Simulation summary

[r2SCAN+rVV10] elpasolite LaLiCs2Cl6: electron density of states mass = 32 m_e, effective density of conduction states at 300 K = 4.6e+21 per cm³, distance to the next conduction band = 0.08 eV, hole mass = 2.3 m_e, hole density of states mass = 8.8 m_e, effective density of valence states at 300 K = 6.6e+20 per cm³